Simulation summary

| Compound | System | Functional | Remark | Result |
|---|---|---|---|---|
| clean C54-TiSi<sub>2</sub>(001) slab | surface Ti atom (bonded to 8 Si, and to F of the adsorbate; 0.1 Å above the adsorbate-free surface's top heavy atom; one of 3 alike) beside reacted ClF3 (split into Cl (on Ti) and 3 × F (on Ti)), areal coverage of 0.64 per square nanometer | RPBE ΔSCF on r2SCAN+rVV10 geometries | its lab check passed, but had no case like this; the thin slab distorts; the surface is metastable, as it has a lower form; its calibration, in a metal, may not carry over; other products may be lower | Ti 2p3/2 XPS peak position on a Fermi-referenced binding-energy scale calibrated with one measured line 454.51 eV |
| HfO<sub>2</sub>:Pb (Pca2₁, 9.38% cation-site substitution, 4.69% of O sites vacant for charge balance) | no applied stress, random alloy modelled by one Hf<sub>29</sub>Pb<sub>3</sub>O<sub>61</sub> SQS, single-domain, axis convention: 1 the longest axis, 3 parallel to P on the fluorite-referenced branch | DFT-HSE06 | not checked against measurements | piezo coefficient d33 -1.9 pm/V; piezo coefficient d31 -6.7 pm/V; piezo coefficient d32 -3.7 pm/V; piezo coefficient d15 -7.7 pm/V; piezo coefficient d24 4.5 pm/V; d33,f (clamped film, along c) -4.38 pm/V |
| amorphous SiO2 with one OH group to six Si (modelled as Si36O75H6) | reaction Si-OH + NH3 → Si-NH2 + H2O of one molecule with one Si-OH bond, at one 1.61 Å bond picked as typical, with the attacked Si bonded to 4 O, and the leaving O to 1 H and 1 Si at an angle of 123° to the bond | r2SCAN+rVV10 | barely checked against measurements; the glass is a bond-switching model; probably about 0.2 eV too low, to judge by coupled cluster on molecules | energy of the transition state with respect to the separated reactants (free molecule and glass) 1.19 eV; E<sub>a</sub> (from the molecule's lowest state next to the bond) 1.77 eV |
| electron-attachment-induced fragmentation of vapor-phase AsOBr<sub>2</sub> into AsOBr⁻ and neutral Br | - | PBE0-D3(BJ)//ωB97X-D3(BJ) | not checked against measurements | thermochemical onset at 0 K -0.84 eV |
| gas-phase reaction Sn(hmds)2 + H2O → Sn(hmds)(OH) + SiMe3(NHSiMe3) | hmds: bis(trimethylsilyl)amido | PBE0-D3(BJ) | not checked against measurements; the reactants first form a complex; the barrier from the reactants' complex may be much higher | ΔH^‡ at 298 K for one step, referenced to isolated reactants -21.2 kJ mol⁻¹; activation entropy at 298 K and 1 bar for a single step, relative to separated reactants -167 J/(mol K) |
| Si dangling bond back-bonded to two Si and one O near the interface of the HfO<sub>2</sub>/SiO<sub>2</sub>/Si(001) stack | 0.5 Å into the Si from interface 4, the lower (001) face of Si against SiO2, total charge +1, reaction: Si-H + H in a bond of the channel → bare Si + H2 | DFT-r2SCAN | one path at one site in one model; the same calculation in HSE06 missed its lab check | initial state (IS) energy with the noninteracting neutral dangling bond, H<sub>2</sub> gas molecule and Si valence-band-edge hole as the reference -0.47 eV; E(TS) w.r.t. isolated neutral DB + gas-phase H<sub>2</sub> + hole at E<sub>VBM</sub>(Si) 0.72 eV; ΔE of the final state (reference: dangling bond alone at q = 0, free H<sub>2</sub>, one hole at the Si VBM) -0.15 eV |
| amorphous InGaZnO4 of low density (5.53 g/cm³) | O atom (bonded to 1 In, 1 Ga and 2 Zn; 2.99 Å from the defect) at interstitial H (charge -1; as a hydroxyl; nearest metals Zn at 2.5 Å, Zn at 2.5 Å, Zn at 2.7 Å, Zn at 3.2 Å and Zn at 3.6 Å) | LAK on r2SCAN geometries | such values missed their lab check; a learned potential made the glass; it may ionize in a larger cell; metals trap two of the electrons, and in HSE06 such forms are almost never as stable as charge +1; includes a lasting rearrangement of the glass | oxygen-17 quadrupolar coupling C_Q -2.44 MHz |
| t-phase (P42/nmc) Hf<sub>0.5</sub>Zr<sub>0.5</sub>O<sub>2</sub> with La and Gd dopants on 3.12% and 3.12% of the cation sites and compensating vacancies on 1.56% of the O sublattice | fully relaxed Hf<sub>15</sub>Zr<sub>15</sub>LaGdO<sub>63</sub> supercell, one special quasi-random structure | DFT-PBEsol | not checked against measurements; the tetragonal cell is distorted, and is tetragonal only on average; the cell is held, and may deform if free | one third of the trace of the optical dielectric tensor 5.29 |